Compound & Functional & Remark & Reaction threshold energy from thermochemistry at 0 K [eV] \\
\hline
dissociative electron ionisation of an isolated SnH(NH2)3 molecule into Sn(NH2)3⁺, atomic hydrogen and 2 outgoing electrons & B2GP-PLYP-D3(BJ)//ωB97X-D3(BJ) & not checked against measurements; a structure keeps a stray imaginary mode & 9.46 \\
the gas-phase dissociative electron attachment e⁻ + Sn(tBu)(NMe2)2 → Sn(tBu)(NMe2) + NMe2⁻ & B2GP-PLYP-D3(BJ)//ωB97X-D3(BJ) & not checked against measurements & 0.71 \\
dissociative electron capture by gaseous IrF2Cl to give IrF2⁻ and atomic chlorine & r2SCAN-D4//ωB97X-D3(BJ) & not checked against measurements & 0.24 \\
ionizing electron–AsH(SiH3) collision in the gas phase that yields the AsH cation, a neutral SiH3 fragment and 2 free electrons & CCSD(T)//ωB97X-D3(BJ) & not checked against measurements & 12.06 \\
the gas-phase dissociative electron attachment e⁻ + CHF2Cl → CHFCl⁻ + F & r2SCAN-D4//ωB97X-D3(BJ) & not checked against measurements & 3.97 \\
ionizing electron–SO2(OH) collision producing SO2 + OH⁺ + 2e in the gas phase & r2SCAN-D4//ωB97X-D3(BJ) & not checked against measurements & 14.41 \\
gas-phase dissociative ionization e⁻ + ZnCl(OMe) → ZnCl + OCH3⁺ (rearranged) + 2 e⁻ & PBE0-D3(BJ)//ωB97X-D3(BJ) & not checked against measurements & 10.62 \\
the gas-phase ion-pair formation e⁻ + AlH3(NEtMe2) → AlH2(NEtMe2)⁺ + H⁻ + e⁻ & CCSD(T)//ωB97X-D3(BJ) & not checked against measurements & 8.09 \\